First-principles data

AM05 predicts that AuKS₃ (C2/c) has a conduction-band effective mass of 0.81 m_e.
r2SCAN+D3(BJ)-ATM gives AgSSb (Pnma) (remark: doubtful) a conduction-band effective mass of 0.38 m_e.